crystal  space group  theory  shear modulus (Hill average) [GPa]  Young's modulus (Hill average) [GPa]  elastic constant C11 [GPa]  elastic constant C12 [GPa]  elastic constant C13 [GPa]  elastic constant C33 [GPa]
HfTiC  P4/nmm  PET-MAD-S 1.6 (machine-learned potential)  118.3  291.2  308.0  123.7  97.25  368.1